First-principles data

* Pb3SnSe2Te2(010) surface in Cm, no. 8, 11.0 Å film: DFT-HSE06 average nearest-neighbor distance 2.857 Å, film thickness measured between the outermost atomic centers 9.122 Å, min. internuclear distance 2.691 Å
* Ti2IrGe2(100) surface in P4/mnc, no. 128, 9.6 Å film: DFT-r2SCAN average nearest-neighbor distance 2.538 Å, film thickness measured between the outermost atomic centers 8.614 Å, min. internuclear distance 2.454 Å
* AgZnPS4 in I-4, (100) surface, 11.3 Å film: DFT-r2SCAN average nearest-neighbor distance 2.137 Å, film thickness measured between the outermost atomic centers 11.53 Å, min. internuclear distance 1.972 Å
* Mg2PdSn2(101) surface in I41/amd, no. 141, 9.1 Å film: DFT-r2SCAN average nearest-neighbor distance 2.709 Å, film thickness measured between the outermost atomic centers 7.775 Å, min. internuclear distance 2.490 Å
* VSn in P6/mmm, (10-11) surface, 7.6 Å film: DFT-r2SCAN average nearest-neighbor distance 2.592 Å, film thickness measured between the outermost atomic centers 7.031 Å, min. internuclear distance 2.391 Å
* Ni2AlP(010) surface in P21/c, no. 14, 8.2 Å film: DFT-r2SCAN average nearest-neighbor distance 2.247 Å, film thickness measured between the outermost atomic centers 7.659 Å, min. internuclear distance 2.140 Å
* ScHfIr2, (100) film, about 9 Å thick ({110} on the underlying cubic axes), with Rh for the outermost Ir: DFT-PBEsol average nearest-neighbor distance 2.718 Å, distance between the outermost atomic planes 6.959 Å, substituent–host nearest-neighbor distance in the film 2.629 Å
* Ta2VFe3(10-10) surface in P63/mmc, no. 194, 4.2 Å film: DFT-PBEsol average nearest-neighbor distance 2.463 Å, film thickness measured between the outermost atomic centers 2.840 Å, min. internuclear distance 2.315 Å
* CuGaOS in P21/c, (001) surface, 8.8 Å film: DFT-HSE06 average nearest-neighbor distance 2.016 Å, film thickness measured between the outermost atomic centers 9.353 Å, min. internuclear distance 1.768 Å
* TlNbOBr4 in C2, no. 5, 2D sheet, 1 layer: r²SCAN+rVV10 average nearest-neighbor distance 2.443 Å, distance between the outermost atomic planes 3.612 Å, a 3.967 Å, unit-cell parameter b 7.635 Å
* TiNbMo(11-20) surface in P3m1, no. 156, 6.7 Å film: DFT-r2SCAN average nearest-neighbor distance 2.666 Å, film thickness measured between the outermost atomic centers 4.424 Å, min. internuclear distance 2.632 Å
* NiAgAl2 in P4/mmm, (110) surface, 8.2 Å film: DFT-r2SCAN average nearest-neighbor distance 2.516 Å, film thickness measured between the outermost atomic centers 6.290 Å, min. internuclear distance 2.367 Å
* AuAgCuIn in P3m1, (11-20) surface, 7.5 Å film: DFT-r2SCAN average nearest-neighbor distance 2.643 Å, film thickness measured between the outermost atomic centers 6.730 Å, min. internuclear distance 2.491 Å
* Sb6S4Se2Te3 in Cm, sheet, 2 layers: r²SCAN+D3(BJ) average nearest-neighbor distance 2.775 Å, distance between the outermost atomic planes 17.01 Å, average interlayer spacing 9.863 Å
* LaPtGe2(001) surface in Cmcm, no. 63, 4.4 Å film: DFT-r2SCAN average nearest-neighbor distance 2.658 Å, film thickness measured between the outermost atomic centers 2.486 Å, min. internuclear distance 2.478 Å
* chalcopyrite CuGaSe2(110) surface, 5.9 Å film: DFT-PBEsol average nearest-neighbor distance 2.366 Å, film thickness measured between the outermost atomic centers 4.552 Å, min. internuclear distance 2.332 Å